DFT results

HSE06 hybrid DFT predicts that N on O's site next to a vacancy of In in bixbyite In2O3 [Ia-3] (charge +1, spin 1/2, on the In site with 6 O at a mean 2.19 Å, about C1 symmetry, nucleus: In with 6 O at 2.11 to 2.39 Å, 3.55 Å from the atom with the most spin) (remark: this charge is never the stable one) has an e²Qq/h of ¹¹⁵In of 269 MHz, a quadrupole asymmetry parameter of 0.36, a local spin population from Voronoi analysis of 0.002 electrons, a site-projected net spin of s character (PAW sphere) of 0.001 electrons and a l = 1 component of the spin population in the atom's PAW sphere of 0.001 electrons.